First-principles data

When a Zn atom (neighbours O at 1.91, 1.96, 2.00 and 2.08 Å; nearest metal Zn at 2.89 Å; 2.42 Å from the defect) at an O vacancy (charge +2; the missing O was bonded to 1 In, 1 Ga and 2 Zn; nearest metals In at 2.4 Å, Zn at 2.4 Å, Ga at 2.6 Å, Zn at 3.0 Å and Zn at 3.2 Å) in amorphous InGaZnO<sub>4</sub> generated with a cooling rate of 270 K/ps is calculated with LAK on r2SCAN geometries (remark: such values missed their lab check; a learned potential made the glass), the ⁶⁷Zn quadrupole coupling constant (C_Q) is 29.2 MHz and the EFG asymmetry parameter η is 0.80.